DFT results

crystal; case; functional; remark; energy of the switched state relative to the initial state, with the dopant sites unchanged [meV per formula unit]; half of the polarisation reversal 2P_s along the c-axis [μC/cm²]
Hf0.5Zr0.5O2:Be (Pca2₁, 3.12% cation-site substitution, 1.56% of O sites vacant for charge balance); (111) film at +2% biaxial strain, one quasi-random Zr16Hf15BeO63 cell, uniform polarization reversal with the polar and spacer layers swapping roles; DFT (LDA); not checked against measurements; 2.2; 44.7
wurtzite AlN co-doped with Sr (12.5% of cation sites) and Hf (12.5% of cation sites); stress-free, one quasi-random Al36Sr6Hf6N48 cell, uniform polarization reversal through the layered hexagonal structure; DFT-PBEsol; not checked against measurements; -13.6; 117.2
HfO2:Ho (Pca2₁, 6.25% cation-site substitution, 1.56% of O sites vacant for charge balance); stress-free, one quasi-random Hf30Ho2O63 cell, uniform polarization reversal with the polar and spacer layers swapping roles; DFT (LDA); not checked against measurements; 17.5; 51.6